Simulation summary

compound & case & functional & remark & adsorption energy (negative if bound) [eV] \\
\hline
trisilylamine adsorbed on amorphous SiO2 with 4.1 OH per nm² & coverage 0.69 per nm², intact & HSE06-D3//r²SCAN+rVV10 & the same calculation in r2SCAN+rVV10 missed its lab check; one small patch, and a learned potential made the glass; the surface is metastable, as it has a lower form & -0.92 \\
B2H6 adsorbate on Si(111) with a complete Si–H termination layer & molecular adsorption, coverage 0.87 nm⁻² & r²SCAN+rVV10 in VASP & not checked against measurements & -0.16 \\